Computed values

With r2SCAN, we obtain for Sr2GeN2 (space group Cmce) a formation energy per atom of -0.81 eV atom⁻¹.
Calculations on the Chevrel-phase Mo6PbS8 (10-11) surface with r2SCAN yield an adsorption energy of intact CO2 (r²SCAN) of -0.36 eV.
With r2SCAN, we obtain for C3Fe17Gd2 (space group R-3m) a bulk elastic modulus of 151 GPa.
Calculations on O5Y2Zr (space group Pnma) with r2SCAN yield a total magnetic moment per atom of 0.00 μB/atom.